[DFT (r2SCAN)] olivine-type Mg2SnS4: heat of formation = -1.16 eV per atom
[r2SCAN+rVV10] tolbachite (copper(II) chloride) (space group C2/m, No. 12): heat of formation = -0.80 eV per atom; vs measured: formation enthalpy -220.1 kJ/mol (298 K)
[r2SCAN+rVV10] Ca2MgAs2 (space group Cmc21, No. 36): heat of formation = -1.27 eV per atom
[r2SCAN+U] Mn2Ti3O8 (space group C2/m, No. 12): heat of formation = -2.91 eV per atom
[r2SCAN+U] AgMo(SO4)2 (space group C2/m): heat of formation = -1.52 eV per atom
[DFT (r2SCAN)] Eu2BN2Br (space group R-3m): heat of formation = -1.59 eV per atom
[DFT (r2SCAN)] Sr2HfO4 (space group P42/ncm, No. 138): heat of formation = -3.45 eV per atom
[DFT (r2SCAN)] PZT 40/60 (space group Pmm2, No. 25): heat of formation = -2.60 eV per atom
[r2SCAN+rVV10] CuMg2InSe4 (space group Cm, No. 8): heat of formation = -0.96 eV per atom
[DFT (r2SCAN)] barium metasilicate (space group C2/c, No. 15): heat of formation = -3.24 eV per atom; vs measured: BaSiO3 (P212121): formation enthalpy -1623.6 kJ/mol (298 K)
[r2SCAN+rVV10] Ag2HgSiTeSe3 (space group Cm, No. 8): heat of formation = -0.24 eV per atom
[DFT (r2SCAN)] KSbP2S6 (space group P21, No. 4): heat of formation = -0.58 eV per atom